Calculated properties

Compound  Symmetry  Case  Functional  Remark  Result
wurtzite ZnO with Li on 16.7% of the cation sites and Y on 16.7% of the cation sites  -  stress-free, one quasi-random Zn32Li8Y8O48 cell, single domain  DFT-LDA  not checked against measurements  elastic constant C11 153 GPa; elastic constant C12 105 GPa; elastic constant C13 93 GPa; elastic constant C33 166 GPa; elastic constant C44 37 GPa
gaseous IrO2H2⁺  -  singlet, cation of: dihydridodioxoiridium  ωB97X-D3(BJ)  -  zero-point energy 0.609 eV; lowest harmonic wavenumber 255 cm-1; highest harmonic wavenumber 2367 cm-1
titanium diboride  #191  diffusion of interstitial O  r2SCAN+rVV10 on rescaled r2SCAN geometries  not checked against measurements  migration barrier for diffusion within the (001) plane (without zero-point energy) 0.79 eV; migration barrier for diffusion within the (001) plane (with zero-point energy from r2SCAN) 0.75 eV
gas-phase reaction Nb(NtBu)(OiPr)3 → Nb(NtBu)H(OiPr)2 + Me2CO  -  -  transition-state theory on ωB97M(2)//PBE0-D3(BJ)  not checked against measurements; the saddle lies below the separated products  log10 of the high-pressure rate constant in s⁻¹ (200 °C) -6.4; log10 of the high-pressure rate constant in s⁻¹ (300 °C) -2.8; log10 of the high-pressure rate constant in s⁻¹ (400 °C) -0.3
monoclinic zirconium oxide  #14  Ge substitutional on Zr, M<sub>tot</sub> = 0 μ_B at q = 0, M<sub>tot</sub> = 1 μ_B at q = -1  DD-r2SCAN + one-dimensional multiphonon theory with HSE06 coupling  one charge is never the lowest (negative U); from an extrapolated curve; near or past the s-wave limit, so it only shows fast capture; such values missed their lab check badly, and real capture can be far faster  direct multiphonon capture cross-section at 300 K (electron capture at charge 0) 3.1e-14 cm²
a free-standing (001) film of 6 cation layers cut from θ (C2/m) Al2O3  -  indexed on a 11.8 × 2.9 × 5.6 Å cell, 2×1 cell, with 1 × (O replaced by 2 Cl) on each face per 34 Å² cell  r2SCAN+rVV10  not checked against measurements  mean cation Bader charge in cation layer 1 (counted from the surface, mean of both faces) 2.49 e; mean cation Bader charge in cation layer 2 (counted from the surface, mean of both faces) 2.50 e; mean cation Bader charge in cation layer 3 (counted from the surface, mean of both faces) 2.50 e
nitrided SiO2 on Si(001)  -  Si atom (bonded to 2 O at 1.62 to 1.64 Å and 2 Si at 2.33 Å; 0.7 Å into the Si from the interface) in a stack  HSE06 hybrid DFT  one small model of the interface  intrinsic-atomic-orbital (IAO) charge of Si (ground state) 1.07 e
CrB-type niobium monoboride  -  (101) single crystal, transport along [10-1], fully diffuse surface scattering (p = 0)  r2SCAN + a Boltzmann size-effect model  not checked against measurements; its bulk resistivity comes from a calculation that missed its lab check  square-wire resistivity at 295 K (5 nm wide) 40.8 μΩ cm; square-wire resistivity at 295 K (10 nm wide) 25.8 μΩ cm; square-wire resistivity at 295 K (20 nm wide) 18.0 μΩ cm